{"compound": "C4H8ClCuOS", "space_group": "P2_1/c, #14", "method": "r2SCAN+rVV10", "n(O 2p) per atom summed over filled states": 4.2, "centre of gravity of the occupied O 2p states with respect to the top of the valence band [eV]": -4.37, "n(S 3p) per atom summed over filled states": 3.9, "centre of gravity of the occupied S 3p states with respect to the top of the valence band [eV]": -4.83, "n(Cl 3p) per atom summed over filled states": 5.7, "centre of gravity of the occupied Cl 3p states with respect to the top of the valence band [eV]": -3.11}
{"compound": "Ga2AuZr2", "space_group": "P4/mbm, #127", "method": "r2SCAN", "n(Zr 4d) per atom summed over filled states": 3.1, "occupied Zr 4d band centre relative to EF [eV]": -2.09, "n(Au 5d) per atom summed over filled states": 9.4, "occupied Au 5d band centre relative to EF [eV]": -5.44, "n(Ga 4s) per atom summed over filled states": 1.1, "occupied Ga 4s band centre relative to EF [eV]": -7.31}